DFT results

crystal & symmetry & functional & result \\
\hline
Ba$_2$SrO$_3$ & Immm & r2SCAN & Hill-averaged shear modulus G$_H$ 42.31 GPa; Young's modulus E in the Hill approximation 107.9 GPa; Poisson's ratio (Voigt–Reuss–Hill average) 0.275; aggregate compressional wave velocity V$_P$ 4.891 km/s; transverse acoustic velocity v$_T$ in polycrystalline form 2.724 km/s; elastic Debye temperature θ$_D$ 333.2 K \\
K$_6$Na$_6$Bi$_3$Sb & Cm & PET-OMat-S (machine-learned potential) & Hill-averaged shear modulus G$_H$ 5.99 GPa; Young's modulus E in the Hill approximation 15.39 GPa; highest Gamma-point phonon wavenumber of the calculated cell 161.4 cm-1; energy of mixing ΔE$_{mix}$ (reference states: K$_3$Na$_3$Bi$_2$ and K$_3$Na$_3$Sb$_2$, both in space group P3m1) 1.573 meV/atom; Poisson's ratio (Voigt–Reuss–Hill average) 0.284; aggregate compressional wave velocity V$_P$ 2.558 km/s \\